Simulation summary

| Compound | Space group | System | Method | Remark | Result |
|---|---|---|---|---|---|
| Gd-doped polar orthorhombic HfO2 (Pca2₁) with Gd on 6.25% of cation sites and charge-compensating vacancies on 1.56% of O sites | - | epitaxially strained to the (111) plane of the polar phase at +2% biaxial strain, in its own lowest-energy orientation, single Hf30Gd2O63 SQS | GGA-PBEsol | not checked against measurements | minimum pseudocubic lattice parameter 5.080 angstrom; intermediate edge length of the pseudocubic cell 5.107 angstrom; pseudocubic long-axis length 5.288 angstrom |
| CH3NH2/Ni2Al3(10-11) (Al-terminated) | - | - | rev-vdW-DF2 | - | ΔZPE_ads 0.08 eV; net atoms-in-molecules (AIM) charge of the adsorbate -0.11 e; work function shift on adsorption at 1 adsorbate per 1.21 nm² -0.67 eV; highest harmonic vibrational frequency of the adsorbate 3343 cm^-1 |
| the reactant complex of the gas-phase ligand exchange CoCl2 + SiH3N(CH3)2 → Co(N(CH3)2)Cl + SiH3Cl | - | quartet | PW6B95-D3(BJ)//ωB97X-D3(BJ) | not checked against measurements | ΔH(298 K) relative to separated reactants -109.5 kJ/mol |
| gas-phase reaction Ir2Cl6 → 2 IrCl3 | - | - | ωB97M(2)//PBE0-D3(BJ) | not checked against measurements; an entropy counts only the lowest spin's states; a ground state's spin is unsure | ΔH_d at 298 K (dissociation) 254.6 kJ/mol |
| amorphous Ga-Zn-O with Ga:Zn = 5:1 | - | Ga atom (bonded to 5 O; 2.56 Å from the defect) at interstitial H (charge -1; as a hydroxyl; nearest metals Ga at 2.3 Å, Ga at 2.5 Å, Ga at 2.6 Å, Zn at 2.7 Å and Ga at 2.9 Å) | r²SCAN | not checked against measurements; a learned potential made the glass; metals trap two of the electrons; without the cell's charged background, about 0.2 eV higher per unit of positive charge; with the core hole its sign may differ | Ga 1s binding energy shift in the initial-state approximation, relative to the Ga mean in the pristine film -0.18 eV; change in the atom's initial-state Ga 1s binding energy on introducing the defect 0.15 eV |
| the aqueous cleavage of the Si-Si bond of SiF3-SiH3 (a cluster model of silicon) by F⁻ with NH4⁺ | - | 3 further explicit waters, etchant at 1 mol/L, its parts already together, associative path | LC-ωPBE-D3(BJ)/SMD//B3LYP-D4 | this method missed its lab check | Gibbs energy ΔG of the post-reactive complex relative to the reactants at infinite separation (25 °C) -118.0 kJ/mol |
| reaction Al(CH3CH(CH2)CH3)3* → Al(CH3CH(CH2)CH3)2* + CH3CH(CH2)CH3* on Al/Ni-terminated NiAl(110) precovered with 1.2 iPr-amd per nm² | - | 1.64 nm² cell, iPr-amd: N,N'-diisopropylacetamidinate | r2SCAN+rVV10//rev-vdW-DF2 | the same calculation in rev-vdW-DF2 missed its lab check on clean surfaces' barriers; it may split as it lands; getting through the layer probably has a higher barrier | intrinsic activation energy of the surface step, from the adsorbed reactant 0.25 eV |
| fluorinated (110) surface of rutile SnO2 bearing 9.3 F atoms per nm² | - | ligand transfer F* + HBr → Br* + HF, which hands Br to a top Sn atom (originally bonded to 5 O and 1 F), lateral cell area of 1.29 nm² | r2SCAN+rVV10 | sensitive to the slab's thickness | d(Br–Sn) of the new bond in the product 2.46 angstrom |
| short-circuited RuO2(100)/Pca2_1-Hf0.5Zr0.5O2(001)/RuO2(100) heterostructure with each electrode terminated by its O plane | - | 8 cation planes thick, ordered alloy, rutile RuO2 strained to fit the film, abrupt single-domain model, polarization counted from cubic fluorite, with 1/2 O removed for each outermost cation at its top interface, polarized away from the top interface | PBEsol with a finer k-mesh on r2SCAN+rVV10 geometries | the same calculation in HSE06 missed its lab check; sensitive to spin | E_C − E_F at the interface that the polarisation points away from 1.84 eV; electron Schottky barrier height with polarization pointing toward the interface 1.48 eV; hole barrier height for polarization directed away from the interface 2.19 eV; hole Schottky barrier height with polarization pointing toward the interface 2.55 eV |
| CCHCHCHCHCC on Al/Cu-terminated θ-CuAl2(101) | - | - | rev-vdW-DF2 | - | net atoms-in-molecules (AIM) charge of the adsorbate -3.89 e; work function shift on adsorption at 1 adsorbate per 1.41 nm² -0.21 eV; highest harmonic vibrational frequency of the adsorbate 3054 cm^-1 |
| bare wurtzite ZnO(10-10) | - | O atom (bonded to Mo) of intact adsorbed MoO2Cl2, coverage 0.75 per nm² | r2SCAN on r2SCAN+rVV10 geometries | partly dissociated, with a bond stretched by over 18%; at best metastable, as a reacted form is lower | Q_Bader of O (ground state) -0.73 e |
| amorphous Ga-Zn oxide (Ga:Zn = 2:1) | - | mean spectrum of 8 random O atoms, defect-free, quenched sample 7, 1 eV broadening, energy scale calibrated to ZnO's measured peak | r2SCAN with half a core hole | not checked against measurements; a learned potential made the glass | O K-edge XAS cross section at the maximum of the sole peak 1.14 Mb |
| InGaZnO4 | P2/m, monoclinic | Si_Ga-N_O complex, ordered cation arrangement, O site bonded to 2 Ga and 2 Zn at 2.03 Å on average, net magnetization 1 μB (q = +3), 0 μB (q = +2) | r²SCAN | the pair isn't bound at some charges; one charge would lose its carrier to a band; such values missed their lab check | ħΩ (charge +3, +3/+2 configuration coordinate) 28 meV; reorganization energy in charge state +2, from the optimized geometry of charge state +3 1.53 eV; Huang–Rhys factor on the q = +2 potential energy surface, starting from the q = +3 structure 44; ħΩ (charge +2, +3/+2 configuration coordinate) 32 meV |
| O2* → 2 O* step over Ir(211) with ethylcyclopentadienyl (EtCp) preadsorbed at 1.6 ligands/nm² | - | simulation cell of 1.82 nm² in the surface plane | RPBE//rev-vdW-DF2 | no saddle was found on the path | peak energy of the proposed pathway relative to the adsorbed products at infinite separation 2.84 eV; E_max of the proposed path vs. gas-phase reactant -2.04 eV |
| gas-phase abstraction by Br from Al(N(CH3)2)3, giving Al(CH3NCH2)(N(CH3)2)2 + HBr | - | - | ωB97X-D3(BJ) | - | r(C–H) of the reacting bond in the first reactant 1.11 angstrom; Mayer bond order of the first reactant's reacting carbon–hydrogen bond 0.95; q(Al) (Hirshfeld, reactant 1) 0.58 e; Hirshfeld atomic charge of the carbon at the reaction centre in the first reactant -0.07 e |
| polar orthorhombic (Pca21) Hf0.5Zr0.5O2 with Mg on 6.25% of the cation sites and compensating vacancies on 3.12% of the O sites | - | (111) film at +2% biaxial strain, one quasi-random Hf15Zr15Mg2O62 cell, lowest unconstrained path found for polarization reversal in 32 formula units | HSE06 on r2SCAN+rVV10 geometries | - | calculated E_g (at the transition state) 5.40 eV |
| amorphous In-Ga oxide (In:Ga = 3:1) | - | In atom (bonded to 5 O; 2.85 Å from the defect) at interstitial H (charge -1; as a hydroxyl; nearest metals In at 2.6 Å, In at 2.6 Å, In at 2.9 Å, In at 3.2 Å and In at 3.5 Å) | r²SCAN | such values missed their lab check, which had only other elements; a learned potential made the glass; metals trap two of the electrons, and in HSE06 such forms are almost never as stable as charge +1; the sign means little, as η is near 1 | ¹¹⁵In quadrupole coupling C_Q (eQV_zz/h) 248 MHz; quadrupolar asymmetry 0.92 |
| 2H-stacked MoS2 (P63/mmc) in which osmium substitutes for 4.17% of the molybdenum atoms (impurity density 7.7×10²⁰ cm⁻³) | - | bulk, supercell with neutral dopants, fixed undoped r2SCAN+rVV10 lattice, Wyckoff site symmetry mm2, spin-orbit coupling omitted | r2SCAN on r2SCAN+rVV10 geometries | not checked against measurements | ΔE of the lowest split CBM level (doped minus undoped) -0.183 eV; lowest-sublevel spectral weight of the split conduction band minimum (CBM) 16 %; shift with doping of the next-to-lowest level of the split conduction band minimum (CBM) -0.140 eV; spectral weight of the first excited sublevel of the split conduction band minimum (CBM) 10 %; change in energy on doping of the third-lowest component of the split conduction band edge -0.006 eV; third-lowest split CB-edge level spectral weight 57 % |
| zircon-type ZrSiO4 | - | N_O, total magnetic moment 2 μB for q = +3 and 1 μB for q = +2, metastable configuration at q = +2 | HSE06 | one charge is never the lowest (negative U); the same atoms are lower as another defect; such values missed their lab check | FWHM at 0 K of the luminescence from electron capture by a centre of charge +3 0.63 eV |
| Ru(0001) surface with a 1/4 ML p(2×2) oxygen adlayer in hcp hollow sites | - | C atom (bonded to 3 H and C, and to Ru of the surface) of intact adsorbed Mo(NtBu)2(NMe2)2, adsorbed at an areal density of 0.57/nm² | RPBE ΔSCF on r2SCAN+rVV10 geometries | its lab check passed, but had no case like this | C 1s core-level binding energy relative to E_F (calibrated against one experimental peak) 284.28 eV |
| Cl2 adsorbate on bixbyite In2O3(111) bearing 3.4 bridging F per nm² from fluorination | - | associative (non-dissociative) adsorption at 0.56 nm⁻² | HSE06-D3//r2SCAN+rVV10 | not checked against measurements | adsorption energy, defined as E(adsorbate/surface) − E(surface) − E(free adsorbate) -0.60 eV |
| entrance complex for the Sn(CH2)(CH3)3 + OH abstraction channel of the gas-phase O + Sn(CH3)4 reaction | - | triplet state | PW6B95-D3(BJ)//ωB97X-D3(BJ) | not checked against measurements | ΔH(298 K) relative to separated reactants -4.5 kJ/mol |
| amorphous In-Ga-Zn oxide (In:Ga:Zn = 10:1:1) | - | O atom (bonded to 4 In; 3.90 Å from the defect) at interstitial H (charge -1; as a hydroxyl; nearest metals In at 2.4 Å, In at 2.5 Å, In at 2.7 Å, In at 2.9 Å and Ga at 3.2 Å) | r²SCAN | such values missed their lab check; a learned potential made the glass; it may ionize in a larger cell; metals trap two of the electrons, and in HSE06 such forms are almost never as stable as charge +1; includes a lasting rearrangement of the glass | ¹⁷O quadrupole coupling constant (C_Q) -2.17 MHz; quadrupolar asymmetry 0.76 |
| glassy Ga2O3 | - | O atom (neighbours Ga at 1.90 Å (which has 5 O), Ga at 1.90 Å (5 O), Ga at 1.95 Å (6 O)), defect-free, melt-quenched sample 8 | r²SCAN | not checked against measurements; a learned potential made the glass | O 1s binding energy shift in the initial-state approximation, relative to the O mean in the pristine film -0.47 eV |
| 4H-SiC | P63mc, hexagonal | O_C-Mg_Si complex, 4H polytype, charge -1, spin 1/2, on the hexagonal site of C and the quasi-cubic site of Si, about Cs symmetry, nucleus: C with 4 Si at 1.88 to 1.90 Å, 4.45 Å from the atom with the most spin | HSE06 | - | A(¹³C) principal value (smallest in magnitude) 26.2 MHz; intermediate-magnitude principal value of the ¹³C hyperfine tensor 26.3 MHz; largest-magnitude principal component of the carbon-13 HFC tensor 32.1 MHz; core-polarization correction to the ¹³C Fermi-contact hyperfine coupling -1.52 MHz |
| the product complex of the gas-phase protolysis RhCp(CO)2 + HBr → RhBr(CO)2 + CpH | - | singlet | PBE0-D3(BJ)//ωB97X-D3(BJ) | not checked against measurements | ΔH(298 K) relative to separated reactants -38.2 kJ/mol |
| single Fe adatom on the W(100) surface | - | - | transition-state theory on PBEsol with r2SCAN+rVV10's prefactor | the same calculation in r2SCAN+rVV10 missed its lab check on barriers | per-path rate constant for hopping in the lowest-barrier direction at 25 °C 1.1e-09 s⁻¹; per-path rate constant for hopping in the lowest-barrier direction at 100 °C 2.5e-05 s⁻¹; per-path rate constant for hopping in the lowest-barrier direction at 250 °C 2.3 s⁻¹; per-path rate constant for hopping in the lowest-barrier direction at 400 °C 1300 s⁻¹ |
| F interstitial in an amorphous In-Zn mixed oxide (In:Zn = 5:1 by moles of metal) | - | mean over 3 sites with 2 In around the defect's anion | HSE06 | a learned potential made the glass; not checked against measurements; a lower hop is often missed; one hop doesn't show how mobile it is | minimum single-hop activation energy for F migration, q = -1 1.15 eV |
| Si(100)-(2×1)-H phase with all dimers doubly occupied as H–Si–Si–H | - | band of the bend of CH bonded to two C (the 6th highest in wavenumber of 7 such; one mode per cell) at the reacting site after the step Si-H* + CoCp2 → Si-C5H5* + CoH(C5H5), lateral cell size 1.2 nm² | rev-vdW-DF2 | the product may have lower forms | harm. freq. 743 cm^-1 |
| elementary step *SiHI2 → *SiHI + *I on the Si/Ti-terminated (131) facet of TiSi2 (C54 structure, a < b < c) | - | - | harmonic transition-state theory on r2SCAN+rVV10//rev-vdW-DF2 | the same calculation in rev-vdW-DF2 missed its lab check on barriers | lg(k_fwd/s⁻¹) at 200 °C 12.0; lg(k_fwd/s⁻¹) at 300 °C 12.1; lg(k_fwd/s⁻¹) at 400 °C 12.2; log10 of the backward rate constant in site⁻¹ s⁻¹ at 300 °C and unit coverages 3.8 |
| interstitial Mn in amorphous Si3N4 | - | charge state 0, averaged over the lowest-energy site in each cell | r²SCAN | not checked against measurements; a learned potential made the glass; the guest binds to a flaw of the glass in some cells | E_sol vs. bulk Mn 0.08 eV; solution energy (atomic Mn reference) -3.14 eV |
| splitting of the Hf–N bond of HfF3-NH2 (a molecular model of the oxidised surface of hafnium nitride) on reaction with H3PO4 in water | - | 3 additional explicit waters, etchant concentration 1 mol/L, via initial coordination of the entering group to the metal | ωB97M-V/SMD//B3LYP-D4 | this method missed its lab check; the change with temperature is unreliable; the metal has fewer neighbors than in many solids, so may react far more easily than its film; the metal may hold too few waters; ωB97M-V's barriers on metals are below measured ones | Gibbs energy of activation at 80 °C taken as the largest increase from the reactants or any preceding minimum 49.6 kJ/mol; log10(k_Eyring/s⁻¹) per bond at 80 °C with 1 mol/L etchant 5.5; Gibbs energy of activation at 160 °C taken as the largest increase from the reactants or any preceding minimum 51.2 kJ/mol; log10(k_Eyring/s⁻¹) per bond at 160 °C with 1 mol/L etchant 6.8 |